First-principles data

At the PBEsol+DMFT level, hexagonal Pd₂Ge₃ in P6₃/mmc shows a largest persistent d-electron local moment in the paramagnet of 0.026 Bohr magnetons, a highest instantaneous on-site magnetic moment of the d electrons of 0.781 Bohr magnetons and a quasiparticle mass enhancement factor m*/mb of 1.011.